r²SCAN+rVV10 run on BaCuSb(0001) [P63/mmc], a half-occupied layer of Ba termination above CuSb finished: displacement of surface barium atoms away from the middle of the slab = -0.37 angstrom
DFT (r2SCAN) run on BiTa3O9(001) [P21/m], 2 O termination above Bi, from the bulk band edges finished: electron affinity (EA) = 3.50 eV